Simulation summary

At the Stillinger-Weber (force field) level, ordered ZnS₀.₅Se₀.₅ (Pmn2₁, no. 31) (remark: without LO-TO splitting) shows an ω_max(Γ) of 452 cm^-1.

According to WC, CaCdPF (P4/nmm, no. 129) has a lowest q = 0 optical phonon frequency ν_opt (minus sign if imaginary) of 66.22 cm^-1.

According to GW (G₀W₀@PBE), HfSnO₄ (Cmmm, no. 65) has a computed E_gap of 4.06 eV.

According to PBEsol, K2ClBr (C2/m) (+2.25% shear strain between [100] and [010]) has a harmonic average of the effective mass of holes over crystal directions of 1.563 m₀, a ΔE vs. the undeformed cell of 0.773 meV per atom and a shear stress τ of 0.338 GPa.